Calculated properties

We ran LAK on r2SCAN geometries on SiGe (F-43m) with Sb replacing 3.7% of the Si atoms (8.7×10²⁰ cm⁻³) (ordered alloy, periodic array of neutral dopants, at the undoped r2SCAN lattice, no spin-orbit coupling) (remark: the same calculation in HSE06 missed its lab check) and found that its optical effective mass (undoped host with as many electrons in rigid bands) is 0.385 m_e and its unscreened plasma energy (undoped host with as many electrons in rigid bands) is 1.76 eV.

When Si3Ge (P-4m2) with Sb on 3.12% of the Ge sites (3.8×10²⁰ cm⁻³) (ordered alloy, periodic array of neutral dopants, at the undoped r2SCAN lattice, no spin-orbit coupling) is calculated with DFT-r2SCAN (remark: the same calculation in HSE06 missed its lab check), the optical effective mass (undoped host with as many electrons in rigid bands) is 0.432 m_e and the unscreened plasma energy (undoped host with as many electrons in rigid bands) is 1.10 eV.

When crystalline SiGe (F-43m) containing 6.25 Ga_Ge impurities per hundred Ge sites (1.5×10²¹ cm⁻³) (ordered alloy, periodic array of neutral dopants, at the undoped r2SCAN lattice, no spin-orbit coupling) is calculated with DFT-r2SCAN (remark: the same calculation in HSE06 missed its lab check), the optical effective mass (undoped host with as many holes in rigid bands) is 0.347 m_e and the unscreened plasma energy (undoped host with as many holes in rigid bands) is 2.41 eV.

When P-4m2 Si3Ge with 7.5×10²⁰ B atoms/cm³ occupying 2.08% of the Si positions (ordered alloy, periodic array of neutral dopants, site beside 4 Si, at the undoped r2SCAN lattice, site symmetry -42m, no spin-orbit coupling) is calculated with LAK on r2SCAN geometries (remark: the same calculation in HSE06 missed its lab check; another form is close in energy, and other methods may prefer it), the optical effective mass (undoped host with as many holes in rigid bands) is 0.359 m_e and the unscreened plasma energy (undoped host with as many holes in rigid bands) is 1.70 eV.

When SiC (polytype 3C, space group F-43m, dopant Sb, Si-site dopant occupancy 3.12%, concentration 1.5×10²¹ cm⁻³) (periodic array of neutral dopants, at the undoped r2SCAN lattice, no spin-orbit coupling) is calculated with HSE06 on r2SCAN geometries (remark: this method missed its lab check), the optical effective mass (undoped host with as many electrons in rigid bands) is 0.362 m_e and the unscreened plasma energy (undoped host with as many electrons in rigid bands) is 2.40 eV.

When 4H-SiC (P63mc) with Al on 6.25% of the Si sites (3.0×10²¹ cm⁻³) (periodic array of neutral dopants, site beside 4 C (hexagonal), at the undoped r2SCAN lattice, site symmetry 3m, no spin-orbit coupling) is calculated with HSE06 on r2SCAN geometries (remark: this method missed its lab check; another form is close in energy, and other methods may prefer it), the optical effective mass (undoped host with as many holes in rigid bands) is 1.09 m_e and the unscreened plasma energy (undoped host with as many holes in rigid bands) is 1.96 eV.

When P63mc 4H-SiC with 2.08% Al occupancy of the Si sublattice (1.0×10²¹ cm⁻³) (periodic array of neutral dopants, site beside 4 C (hexagonal), at the undoped r2SCAN lattice, site symmetry 3m, no spin-orbit coupling) is calculated with TASK on r2SCAN geometries (remark: the same calculation in HSE06 missed its lab check; another form is close in energy, and other methods may prefer it), the optical effective mass (undoped host with as many holes in rigid bands) is 1.02 m_e and the unscreened plasma energy (undoped host with as many holes in rigid bands) is 1.17 eV.

We ran TASK on r2SCAN geometries on Si3Ge (P-4m2) with As on 1.56% of the Ge sites (1.9×10²⁰ cm⁻³) (ordered alloy, periodic array of neutral dopants, at the undoped r2SCAN lattice, no spin-orbit coupling) (remark: the same calculation in HSE06 missed its lab check) and found that its optical effective mass (undoped host with as many electrons in rigid bands) is 0.446 m_e and its unscreened plasma energy (undoped host with as many electrons in rigid bands) is 0.763 eV.